Calculated properties

Crystal  Space group  Method  Al 3p PDOS per atom integrated over occupied states  Aluminum 3p band centre (filled states only, Fermi level at zero) [eV]
AlFePu  C2/m, No. 12  r2SCAN  2.0  -2.44